First-principles data

formula  space group  system  method  density of states within about 0.2 eV of the Fermi energy [states/eV per atom]
Nb3Pd  No. 65  (010) surface, 6.6 Å film  GGA-PBEsol  1.024